Simulation summary

Formula, Symmetry, Method, ΔHf [eV atom⁻¹]
Zr2RhCu, Amm2, DFT-r2SCAN, -0.51
K2MgUTe4, P2/m, r2SCAN+rVV10, -1.16